formula  case  method  remark  energy of the transition state with respect to the separated reactants [eV]  barrier height measured from the adsorbed state [eV]  ΔETS, inhibited minus uninhibited surface, each at its best site [eV]
amorphous SiO2 with 4.1 OH per nm²  reaction O-H* + Ru(cymene)(chd) → O-Ru(cymene)(chd·H)* (Ru(cymene)(chd) = (1,3-cyclohexadiene)(p-cymene)ruthenium) at a full inhibitor layer of (dimethylamino)trimethylsilane (bound by SiMe3(NMe2) + H* → SiC3H9* + C2H7N; 2.8 per nm²), less one molecule per cell,, 1.45 nm² cell  ωB97M-V//r²SCAN+rVV10  not checked against measurements; an unconfirmed saddle; one patch of a glass that a learned potential made; the slab has a lower form  0.06  1.12  0.82